First-principles data

Formula, Space group, Functional, Result
SrPd₅P₃, Cmcm, DFT (r2SCAN), nearest-neighbour Pd–P distance 2.27 Å; nearest-neighbour Sr–P distance 3.29 Å
Ba₂CaCrO₆, Fm3̄m, DFT (r2SCAN), nearest-neighbour Cr–O distance 1.83 Å; nearest-neighbour Ca–O distance 2.27 Å; nearest-neighbour Ba–O distance 2.91 Å